Computed values

At the r2SCAN+rVV10 level, As2HfNi in C2/m shows a ρ_calc of 9.16 g/cm³, a signed distance to the hull of all other phases (positive above) of 43 meV atom⁻¹, a cohesive energy of 5.16 eV atom⁻¹ and a total density of states (TDOS) at EF of 0.31 per eV per atom. At the r2SCAN+U level, Mg2MnSc2V3O2(PO4)4(OH)F in P1 shows a ρ_calc of 3.15 g/cm³ and a signed distance to the hull of all other phases (positive above) of 109 meV atom⁻¹. At the r2SCAN+U level, F6LaMn in P2_1/m shows a ρ_calc of 4.83 g/cm³ and a signed distance to the hull of all other phases (positive above) of 31 meV atom⁻¹. At the r2SCAN+rVV10 level, Fe2(S2)(SO4)2·22H2O in P-1 shows a ρ_calc of 1.75 g/cm³ and a cohesive energy of 3.73 eV atom⁻¹. At the r2SCAN meta-GGA level, Au2Ga2O4Si in P1 shows a ρ_calc of 8.12 g/cm³, a signed distance to the hull of all other phases (positive above) of 61 meV atom⁻¹, a cohesive energy of 4.93 eV atom⁻¹ and a total density of states (TDOS) at EF of 0.08 per eV per atom. According to r2SCAN+U, Fe4O5 in C2 has a ρ_calc of 4.81 g/cm³ and a signed distance to the hull of all other phases (positive above) of 152 meV atom⁻¹. At the r2SCAN meta-GGA level, ordered Sr0.25Ca0.75MnO3 in Pmc2_1 shows a ρ_calc of 4.93 g/cm³, a signed distance to the hull of all other phases (positive above) of 22 meV atom⁻¹ and a cohesive energy of 5.36 eV atom⁻¹. At the r2SCAN meta-GGA level, As2CaSi in I-42d shows a ρ_calc of 3.75 g/cm³, a signed distance to the hull of all other phases (positive above) of 73 meV atom⁻¹ and a cohesive energy of 3.82 eV atom⁻¹.